4H-SiC, Ga_Si–Fᵢ pair, 4H polytype, charge -1, spin 1/2, on the hexagonal site of Si, about C1 symmetry, nucleus: C with 3 Si at 1.83 to 1.89 Å, with the most spin / PBEsol on HSE06 geometries (remark: this charge is never the stable one) / isotropic ¹³C hyperfine coupling constant: 45.2 MHz / anisotropic ¹³C HFC A_aniso (A∥ = A_iso + 2A_aniso): 47.3 MHz / atomic spin population (Voronoi partitioning): 0.512 electrons
diamond (C), point defect Ru_C, charge +1, spin 1/2, about D2d symmetry, nucleus: C with 4 C at 1.51 to 1.56 Å, 2.58 Å from the atom with the most spin, mean of 8 alike / r²SCAN on HSE06 geometries (remark: not a gapped ground state in this method; in a test radical the isotropic part was over 25% off the all-electron value) / isotropic ¹³C hyperfine coupling constant: 4.62 MHz / anisotropic ¹³C HFC A_aniso (A∥ = A_iso + 2A_aniso): 0.87 MHz